DFT results

RbTbSeS [R3m] by r2SCAN+rVV10 => NN Tb–S separation 2.78 Å, NN Tb–Se separation 2.88 Å, NN Rb–S separation 3.33 Å
Hf3V8Mo [P3m1] by r2SCAN meta-GGA => imaginary part of the interband dielectric function at 3 eV 21, imaginary part of the interband dielectric function at 5 eV 9.3
RbNaNp2Br8 [P-1] by r2SCAN+rVV10 => E_f -1.9 eV/atom
NiMn(PO4)2 [R3] by r2SCAN+U => O 2p orbital occupancy per atom 5.0, VBM-referenced center of mass of the occupied O 2p partial DOS -3.53 eV
Pt2Pd2Ni [I4/mmm] by r2SCAN meta-GGA => imaginary part of the interband dielectric function at 0.5 eV 127, imaginary part of the interband dielectric function at 0.75 eV 75, imaginary part of the interband dielectric function at 1 eV 43, imaginary part of the interband dielectric function at 1.25 eV 36, imaginary part of the interband dielectric function at 1.5 eV 27, imaginary part of the interband dielectric function at 2 eV 19
In3Cu2Ca [P6/mmm] by r2SCAN meta-GGA => ħω_p 5.81 eV, root mean square (RMS) electron velocity on the Fermi surface 10.2 ×10⁵ m/s, ρ0λ product 15.4 ×10⁻¹⁶ Ω m², ωp,min 5.67 eV, largest principal value of ωp 5.88 eV, product of bulk resistivity and mean free path (ρ0λ) along the optimal axis 15.3 ×10⁻¹⁶ Ω m²
Ga2Ni [I4/mmm] by r2SCAN meta-GGA => NN Ni–Ga separation 2.40 Å
InAuCa [Pnma] by r2SCAN meta-GGA => real permittivity ε′ at 633 nm 1.5, imaginary part of the relative permittivity at 633 nm 17
Al8ScY3 [P3m1] by r2SCAN meta-GGA => imaginary part of the interband dielectric function at 0.5 eV 72, imaginary part of the interband dielectric function at 0.75 eV 42, imaginary part of the interband dielectric function at 1 eV 35, imaginary part of the interband dielectric function at 1.25 eV 25, imaginary part of the interband dielectric function at 1.5 eV 21, imaginary part of the interband dielectric function at 2 eV 28
GaMnFe2 [I4/mmm] by r2SCAN meta-GGA => ħω_p 6.02 eV, root mean square (RMS) electron velocity on the Fermi surface 4.26 ×10⁵ m/s, ρ0λ product 8.53 ×10⁻¹⁶ Ω m², ωp,min 5.97 eV, largest principal value of ωp 6.04 eV, product of bulk resistivity and mean free path (ρ0λ) along the optimal axis 8.07 ×10⁻¹⁶ Ω m²
AlGa3Ni9Mn3 [Pm-3m] by r2SCAN + SOC => magnetization due to electron spin 0.95 T
VFe2Cl8 [C2/m] by HSE06 hybrid DFT => magnitude of the largest Fe magnetic moment within atomic spheres 3.85 Bohr magnetons, magnitude of the largest V magnetic moment within atomic spheres 2.30 Bohr magnetons, magnitude of the largest Cl magnetic moment within atomic spheres 0.19 Bohr magnetons
Au3Pd3Zr [P63/m] by r2SCAN meta-GGA => worst-axis resistivity scaling figure of merit ρ0 × λ 31.3 ×10⁻¹⁶ Ω m²
Ce2LaNa3S6 [C2/m] by r2SCAN+rVV10 => magnetic moment per atom 0.2 Bohr magnetons per atom
β-mercury tetraborate by r2SCAN meta-GGA => CBM effective mass 0.76 m_0
Ru3Ta [R-3m] by r2SCAN meta-GGA => mean Bader charge on tantalum atoms 1.40 e, mean Bader charge on ruthenium atoms -0.47 e